{"formula": "amorphous Si:H at 10 at.% H concentration (cell composition H12Si108)", "case": "reaction Si-Si + H2O → Si-OH + H-Si of one molecule with one Si-Si bond, at one 2.43 Å bond picked for a low transition state and for a low product, with the attacked Si bonded to 4 Si, and the leaving Si to 4 Si at angles of 62°, 91° and 119° to the bond", "xc": "r²SCAN+rVV10", "remark": "this method missed its lab check on reaction energies; a learned potential made the glass; some cells of the glass have a lower form", "E(product) − E(empty glass) − E(free molecule) [eV]": -1.88}
{"formula": "gas-phase reaction ZrI3 → ZrI2 + I", "xc": "PBE0-D3(BJ)", "Zr-L bond length in the reactant (L = leaving ligand, bound through I) [Å]": 2.686, "Wiberg-Mayer bond order to the leaving group (total)": 1.13, "relaxed stretching force constant of the bond being broken [N/m]": 163, "atoms-in-molecules (AIM) charge on the leaving ligand in the reactant [e]": -0.55, "unrelaxed electronic dissociation energy [kJ mol⁻¹]": 396}